[r²SCAN+rVV10] InPb₅Cs₆Br₁₈(210) slab (space group No. 2): surface energy = 0.23 J/m2
[r²SCAN+rVV10] GaLiSe₂(113) slab (space group No. 115): surface energy = 0.59 J/m2